First-principles data

The recoil ejection of Mg from the surface of clean MgO(100) surface (16.2 eV recoil of an Mg lying 0.04 Å below the topmost atom (5 Mg-O bonds to the surface) at 25° to the outward normal, random open azimuth, 1.41 nm² supercell, 0 K, one trajectory) was studied in r2SCAN molecular dynamics, where its force pulling the Mg atom back toward the surface at 49.93 fs equals 2.03 eV/Å, its force pulling the Mg atom back toward the surface at 64.07 fs equals 1.35 eV/Å, its force pulling the Mg atom back toward the surface at 80.22 fs equals 0.83 eV/Å and its force pulling the Mg atom back toward the surface at 102.54 fs equals 0.19 eV/Å.